Within r2SCAN+D4, BiAsO3 (Pna21) is found to have a volume of 15 Å³/atom.
Within revTPSS, Y3HfInAlSi4 (Pm) is found to have a volume of 20 Å³/atom.
Within r2SCAN+U, Ta2V4O9 (P-1) is found to have a volume of 11 Å³/atom.
Within DFT (r2SCAN), Sr₂Rh₃Ir₂B₄ (Cmmm, #65) is found to have a volume of 14 Å³/atom.
PbSnS₂ (P2₁/m, #11) was studied in r2SCAN+rVV10, where its volume equals 25 Å³/atom.
Pd₆PbSn (P4/mmm, #123) was studied in DFT (r2SCAN), where its volume equals 16 Å³/atom.
Within DFT (r2SCAN), Hf₃Mo (Fm3̄m, #225) is found to have a volume of 20 Å³/atom.
VW₇ (Im3̄m, #229) was studied in DFT (r2SCAN), where its volume equals 16 Å³/atom.